DFT-r2SCAN predicts that Ni8 Pd1 Pt6 (space group C2/m, monoclinic) has a volume of 13.0 Å³/atom.

DFT-r2SCAN predicts that ordered Hf<sub>0.25</sub>Zr<sub>0.75</sub>Si (space group Pm, monoclinic) has an electrons per atom (filled shells, Hf 5d) of 3.3, a band centre from the Fermi level (filled shells, Hf 5d) of -2.59 eV, an electrons per atom (filled shells, Zr 4d) of 3.3, a band centre from the Fermi level (filled shells, Zr 4d) of -2.42 eV, an electrons per atom (filled shells, Si 3p) of 2.9 and a band centre from the Fermi level (filled shells, Si 3p) of -3.84 eV.

DFT-r2SCAN predicts that B33 ZrAl has a bulk modulus of 115 GPa.

r2SCAN shifted to the HSE06 gap predicts that F12 K2 Li1 Rh3 (space group R-3m, rhombohedral) has a refractive index at long wavelengths of 1.66, an electronic permittivity of 2.75, a refractive index at 589 nm of 1.70, a birefringence at long wavelengths of 0.036, a birefringence at 589 nm of 0.064 and a Abbe number of 19.

DFT-r2SCAN predicts that Bi2 Mo1 O6 (space group Pbca, orthorhombic) has an electron density of states mass of 0.95 m_e, an effective density of conduction states at 300 K of 2.3e+19 per cm³, a distance to the next conduction band of 0.00 eV, a hole mass of 2.5 m_e, a hole density of states mass of 7.8 m_e and an effective density of valence states at 300 K of 5.4e+20 per cm³.

r2SCAN+rVV10 gives Bi2 Cs1 K3 Zn1 (space group P6<sub>3</sub>/mmc, hexagonal) a calculated least direct gap of 0.97 eV and a calculated band gap with spin-orbit coupling of 0.55 eV.

DFT-r2SCAN predicts that Pt1 Rh1 Zr2 (space group Amm2, orthorhombic) has a unscreened plasma energy of free electrons of 4.27 eV, a least unscreened plasma energy over polarisations of 3.76 eV, a lowest plasmon of 12.55 eV, a sunlight absorbed by an opaque piece of 42 %, a daylight through a 10 nm film of 22 % and a width of hyperbolic range of 0.00 eV.

r2SCAN+U gives La2NiGeO6 (space group P21/c) a nearest neighbours (Ge–O) of 1.90 Å, a nearest neighbours (Ni–O) of 2.06 Å and a nearest neighbours (La–O) of 2.41 Å.

r2SCAN+rVV10 predicts that Ac1 Cl5 Li1 Rb1 (space group C2/c, monoclinic) has a band centre from the valence band top (filled shells, Cl 3p) of -0.75 eV.

DFT-r2SCAN gives Al3 Au4 La2 Si1 (space group P-4m2, tetragonal) a states at the Fermi level of 0.51 per eV per atom.

DFT-r2SCAN gives Ta6RhPt (space group Pm-3) a reflectance (450 nm) of 70 %, a reflectance (550 nm) of 63 %, a reflectance (633 nm) of 63 % and a reflectance (650 nm) of 63 %.

DFT-HSE06 predicts that Ba2ZrH8 (space group Pnma) has a calculated least direct gap of 4.02 eV and a calculated band gap with spin-orbit coupling of 3.84 eV.

DFT-r2SCAN predicts that Cr2 W1 (space group Fd-3m, cubic) has a permittivity at 633 nm (ε1) of 11 and a permittivity at 633 nm (ε2) of 38.

DFT-r2SCAN predicts that Co4Pt5 (space group I4/mmm) has a plasma frequency of 5.32 eV, a rms Fermi velocity of 4.48 ×10⁵ m/s, a resistivity times mean free path of 9.82 ×10⁻¹⁶ Ω m², a lowest plasma frequency of 5.02 eV, a highest plasma frequency of 5.88 eV and a resistivity times mean free path along best axis of 7.74 ×10⁻¹⁶ Ω m².

DFT-r2SCAN predicts that ZnGa3 (space group P4/mmm) has a calculated band gap of 0.00 eV.

r2SCAN+rVV10 predicts that C12H10O2 (space group P-1) has a mean electron effective mass of 3.10 m_e.